Relaxed structures from a DFT study of the gas-phase oxidative addition Rh(C2H4)2(acac) + HBr → RhH(C2H4)2(acac)Br; acac: acetylacetonate

They can include metastable forms and fragments. Learned potentials proposed many of the starting structures.

A free molecule (1 Br, 9 C, 16 H, 2 O and 1 Rh atoms, singlet), relaxed in ωB97X-D3(BJ):
29
pbc="F F F"
Rh 0.441 0.733 -0.966
Br -0.105 1.704 -3.141
C 2.526 0.585 -1.507
H 2.95 -0.206 -0.884
H 2.564 0.45 -2.591
C 2.311 1.844 -0.974
H 2.558 2.046 0.072
H 2.181 2.707 -1.632
C 0.436 -1.866 -1.154
H -0.328 -2.033 -0.389
H 1.464 -2.124 -0.886
C 0.113 -1.433 -2.386
H 0.863 -1.313 -3.172
H -0.921 -1.216 -2.665
C -3.52 0.057 0.565
H -3.897 -0.286 1.537
H -3.93 1.053 0.342
H -3.868 -0.622 -0.229
C -2.012 0.134 0.521
O -1.541 0.472 -0.607
C -1.276 -0.169 1.686
H -1.852 -0.438 2.571
C 0.122 -0.145 1.824
C 0.737 -0.492 3.16
H 1.435 -1.332 3.028
H -0.016 -0.756 3.913
H 1.324 0.369 3.517
O 0.968 0.138 0.917
H 0.273 2.141 -0.471
